Computed values

orthorhombic Ga (Cmcm), (101) top surface, current in that plane and perpendicular to [10-1], single crystal with fully diffuse surfaces by r²SCAN + a Boltzmann size-effect model (remark: the lattice has imaginary phonons at 295 K in one or more functionals) → thin-film resistivity at 295 K (5 nm thick) 19.1 μΩ cm, thin-film resistivity at 295 K (10 nm thick) 14.6 μΩ cm, thin-film resistivity at 295 K (20 nm thick) 12.2 μΩ cm